First-principles data

According to PBEsol, ZrReN₂ (space group Pnma, no. 62) has a net moment of 0.00 μB per atom. According to r2SCAN, NiSi₃ (space group R3̄m, no. 166) has a net moment of 0.00 μB per atom. According to r2SCAN+U, FeZrO₄ (space group P1̄, no. 2) (remark: the magnetic order is undecided) has a net moment of 0.08 μB per atom. At the r2SCAN level, Ti₄Nb₂Mn₆Sn (space group R3̄m, no. 166) shows a net moment of 0.18 μB per atom. According to r2SCAN+rVV10, SnIrO₄ (space group I4₁md, no. 109) (remark: the magnetic order is undecided) has a net moment of 0.17 μB per atom. At the r2SCAN+rVV10 level, CeNb₂Sb₄ (space group C2/m, no. 12) shows a net moment of 0.00 μB per atom. According to r2SCAN+U, LuNiO2 (space group I41/amd) has a net moment of 0.00 μB per atom. According to r2SCAN, α-lead difluoride (space group Pnma, no. 62) has a net moment of 0.00 μB per atom. According to r2SCAN+rVV10, magnesium orthotellurate (space group R3, no. 146) has a net moment of 0.00 μB per atom. At the r2SCAN+rVV10 level, PrZrCl7 (space group P21) (remark: 4f moments left out) shows a net moment of 0.00 μB per atom. At the r2SCAN+rVV10 level, LaGeO₂(PO₄) (space group P1̄, no. 2) shows a net moment of 0.00 μB per atom. At the r2SCAN level, W4B (space group Cmcm) shows a net moment of 0.00 μB per atom. According to r2SCAN, Cu2Be2GeO5 (space group Cc) has a net moment of 0.00 μB per atom. At the r2SCAN+rVV10 level, Ni2SeS (space group P4/nmm) shows a net moment of 0.00 μB per atom. At the r2SCAN level, VCrRh₂ (space group I4/mmm, no. 139) shows a net moment of 0.00 μB per atom. According to r2SCAN, CrSi₃ (space group P2₁/m, no. 11) has a net moment of 0.00 μB per atom. At the r2SCAN+rVV10 level, Th₂COTe (space group P3m1, no. 156) shows a net moment of 0.00 μB per atom. At the r2SCAN+rVV10 level, BiScO₂ (space group Pmmn, no. 59) shows a net moment of 0.00 μB per atom. At the r2SCAN+U level, NiFe2SiO6 (space group C2/m) shows a net moment of 0.10 μB per atom. At the PBEsol level, CrBe4H4 (space group I4/mmm) shows a net moment of 0.00 μB per atom. According to r2SCAN, Y6B (space group R-3) has a net moment of 0.00 μB per atom. At the r2SCAN level, TiNb₃B₈ (space group P6/mmm, no. 191) shows a net moment of 0.00 μB per atom. According to r2SCAN, magnesium aluminium oxide (space group I4̄2d, no. 122) has a net moment of 0.00 μB per atom. At the r2SCAN level, iron diboride (space group R3̄m, no. 166) shows a net moment of 0.00 μB per atom.